Computed values

## MoY₂O₅ (P4₂/m, no. 84)
DFT-r2SCAN results
volume: 13 Å³/atom

## Be₃Ni₈Mn₂Th₄Si₃As₄N₄ (I4/mmm, no. 139), double counting: fixed, kelvin: 600
r2SCAN+DMFT at 600 K with a fixed double counting, paramagnetic results
paramagnet's gap by DMFT: 0.0 eV
paramagnet's largest lasting local moment along one axis by DMFT: 3.60 μB
largest instantaneous local moment along one axis by DMFT: 3.77 μB

## Ru₃VGe₂ (P3̄m1, no. 164)
DFT-r2SCAN results
density: 10.23 g/cm³
energy above competing phases: 41 meV/atom
cohesive energy: 5.55 eV/atom
states at Fermi level: 0.16 per eV per atom

## Ru₂Fe₄Sr₂BaGe₆ (I4/mmm, no. 139)
DFT-r2SCAN results
shear modulus: 45 GPa
Young's modulus: 108 GPa